Calculated properties

Formula & Space group & Case & Theory & Nearest-neighbor distance averaged over all atoms [Å] & Film thickness t from the outermost nuclear positions [Å] & Shortest interatomic distance d$_{min}$ [Å] \\
\hline
Cu$_{2}$MgSe$_{3}$SiTe & Cm & (010) face, 12.2 Å film & HSE06 & 2.367 & 12.21 & 2.214 \\
Ca$_{3}$InO & P6$_{3}$/mmc & (11$\bar{2}$0) face, 6.8 Å film & r2SCAN & 2.534 & 6.756 & 2.321 \\
Sr2N2Cl & C2/c & (010) surface, 4.1 Å film & r2SCAN & 2.083 & 2.623 & 1.326 \\
Zr2Ti2N3 & C2/m & (001) surface, 15.3 Å film & r2SCAN & 2.097 & 13.57 & 1.950 \\
Ag$_{2}$La$_{4}$O & I4/mmm & (100) face, 12.4 Å film & r2SCAN & 2.691 & 10.74 & 2.396 \\
AsCuMg & P3m1 & (11$\bar{2}$0) face, 6.2 Å film & r2SCAN & 2.453 & 4.855 & 2.306 \\
Ca$_{2}$O$_{3}$Sr & P$\bar{3}$m1 & (10$\bar{1}$0) face, 12.0 Å film & HSE06 & 2.281 & 10.52 & 2.132 \\
Br$_{2}$Fr$_{5}$I$_{3}$ & C2/m & (110) face, 5.1 Å film & HSE06 & 3.646 & 3.438 & 3.519 \\